First-principles data

Compound & Space group & System & Functional & Result \\
\hline
CuCr$_3$O$_8$ & C2/m, No. 12 & - & r²SCAN+U & Cu-projected mean phonon frequency 142 cm^-1; Cr-projected mean phonon frequency 384 cm^-1; O-projected mean phonon frequency 444 cm^-1 \\
NaYS$_2$ (sodium yttrium sulfide) & R$\bar{3}$m, No. 166 & absolute temperature 300 K & DFT-r2SCAN & a-axis lattice thermal conductivity of a single 100 nm grain 4.7 W m⁻¹ K⁻¹; single-grain lattice thermal conductivity κ$_l$ (b axis, 100 nm grain) 4.7 W m⁻¹ K⁻¹; lattice thermal conductivity κ$_L$ of an individual 100 nm crystallite along the c axis 1.5 W m⁻¹ K⁻¹ \\
CsSnS3 & P-1 & - & r²SCAN and r²SCAN+rVV10 & static relative permittivity 8.6 \\
BiTeO$_4$ & C2, No. 5 & - & DFT-r2SCAN & formation energy per atom -1.23 eV atom⁻¹ \\
RuAsTe & P21/c & - & DFT-r2SCAN & specific heat c$_v$ at 298 K 0.230 J/g·K \\
KSmP$_2$S$_6$ & P2$_1$, No. 4 & absolute temperature 300 K & DFT-r2SCAN & median mean free path of heat carriers 29 nm; median speed of heat-carrying phonons 2.1 km/s; median relaxation time of heat-carrying phonons 13 ps \\
Y$_2$Cu$_2$O$_2$SeS & P4mm, No. 99 & - & DFT-r2SCAN & static relative permittivity 20.1 \\
PrCl2F & No. 194 & - & r²SCAN+rVV10 & mean atomic volume 23.3 Å^3/atom \\